Computed values

- the aqueous cleavage of the Si-Ge bond of Si(GeH3)(SiH3)(OH)-GeH3 (a cluster model of SiGe) by HF, 3 further explicit waters, etchant at 1 mol/L, associative path: ωB97M-V/SMD//B3LYP-D4 (remark: this method missed its lab check) electronic energy of the product complex relative to the separated reactants -119.5 kJ/mol
- oxalic-acid-induced rupture of the Zr-O linkage in the Zr(OH)3-OZr(OH)3 cluster (a model of ZrO2) in aqueous solution, 3 additional explicit waters, etchant concentration 1 mol/L, via initial coordination of the entering group to the metal: ωB97M-V/SMD//B3LYP-D4 (remark: this method missed its lab check; includes the metal's uptake of water; the metal may hold too few waters; forms with a further bridge, which can be much lower, were left out) electronic energy of the product complex relative to the separated reactants -218.5 kJ/mol
- aqueous oxidation of the Si-Si bond of SiH2(NH2)-SiH3 (a cluster model of silicon-rich nitride) by HO2⁻, 1 M etchant, +3 explicit H2O, multi-step oxidation: ωB97M-V/SMD//B3LYP-D4 (remark: this method missed its lab check) electronic energy of the product complex relative to the separated reactants -593.1 kJ/mol
- rupture of the Si–N linkage upon OH⁻ attack on SiF3–NHSiH3 (a molecular model of silicon nitride) in aqueous media, associative attack at 1 molar etchant, with 2 more water molecules included explicitly: ωB97M-V/SMD//B3LYP-D4 (remark: this method missed its lab check) electronic energy of the product complex relative to the separated reactants -179.5 kJ/mol
- reaction of H3O⁺(aq) with the GeO2 model cluster Ge(OGeH3)(OH)2-OGeH3 that hydrolyzes the Ge–O bond, associative attack at 1 molar etchant, with 3 more water molecules included explicitly: ωB97M-V/SMD//B3LYP-D4 (remark: this method missed its lab check; probably too high, as the hydronium must stay beside the bond) electronic energy of the product complex relative to the separated reactants -42.2 kJ/mol
- Ti-N bond-breaking reaction in wet etching of an oxidized titanium nitride surface (modeled as the cluster Ti(OH)3-NHTi(OH)3) by aqueous H2SO4, explicit solvation by 3 extra waters, 1 molar etchant in preassociated form, bond from metal to entering group formed first: ωB97M-V/SMD//B3LYP-D4 (remark: this method missed its lab check; includes the metal's uptake of water; the metal may hold too few waters; forms with a further bridge, which can be much lower, were left out) electronic energy of the product complex relative to the separated reactants -238.8 kJ/mol
- aqueous reaction Si(OH)3-NHSi(OH)3 + F⁻ + NH4⁺ (Si–N cleavage, silicon nitride cluster model), reactants plus 3 explicit H2O, preformed etchant complex conc. 1 M, associative mechanism: ωB97M-V/SMD//B3LYP-D4 (remark: this method missed its lab check) electronic energy of the product complex relative to the separated reactants -94.0 kJ/mol
- aqueous-phase scission of the silicon–nitrogen bond in SiF3-NHBH2 (a molecular model for SiBN) by HF, associative attack at 1 molar etchant, with 3 more water molecules included explicitly: ωB97M-V/SMD//B3LYP-D4 (remark: this method missed its lab check) electronic energy of the product complex relative to the separated reactants -98.4 kJ/mol
- aqueous cleavage of the Ge-Ge bond of Ge(OH)3-GeH3 (a cluster model of germanium) by acid hydrolysis with H3O⁺, associative attack at 1 molar etchant, with 3 more water molecules included explicitly: ωB97M-V/SMD//B3LYP-D4 (remark: this method missed its lab check; probably too high, as the hydronium must stay beside the bond) electronic energy of the product complex relative to the separated reactants -23.2 kJ/mol
- scission of the silicon–oxygen bond of Si(OH)3-OB(OH)2, a cluster model of borosilicate glass, by HF plus HCl in water, reactants plus 3 explicit H2O, preformed etchant complex conc. 1 M, associative mechanism: ωB97M-V/SMD//B3LYP-D4 (remark: this method missed its lab check) electronic energy of the product complex relative to the separated reactants -84.5 kJ/mol
- aqueous cleavage of the Si-H bond of SiH(NH2)2-H (a cluster model of hydrogen-rich nitride or polysilazane) by water, associative mechanism, in pure water, 3 extra water molecules treated explicitly: ωB97M-V/SMD//B3LYP-D4 (remark: this method missed its lab check) electronic energy of the product complex relative to the separated reactants -133.2 kJ/mol